AgCu2AuSn2 (space group I4mm), (100) surface, 8.2 Å film; PBE+D3(BJ); density of states within about 0.2 eV of the Fermi energy: 0.372 states/eV per atom
monoclinic CoNiGeSi (space group P2_1); revPBE; density of states within about 0.2 eV of the Fermi energy: 0.449 states/eV per atom
hexagonal molybdenum phosphide, (11-20) face, 9.6 Å slab; WC; density of states within about 0.2 eV of the Fermi energy: 0.901 states/eV per atom
Au2AgSn (space group Cmcm); optB86b-vdW; density of states within about 0.2 eV of the Fermi energy: 0.299 states/eV per atom
orthorhombic HfZrGe2 (space group Pmmn), (100) face, 4.0 Å slab; GGA-PBE; density of states within about 0.2 eV of the Fermi energy: 0.996 states/eV per atom
Ru2NiAl3 (space group Cmmm), (100) surface, 4.1 Å film; GGA-PBEsol; density of states within about 0.2 eV of the Fermi energy: 0.966 states/eV per atom
TiPtSi2 (space group Pmn21), (100) surface, 7.1 Å film; DFT-LDA; density of states within about 0.2 eV of the Fermi energy: 0.638 states/eV per atom
orthorhombic TiTa (space group Cmmm), (010) face, 11.5 Å slab; RPBE; density of states within about 0.2 eV of the Fermi energy: 1.792 states/eV per atom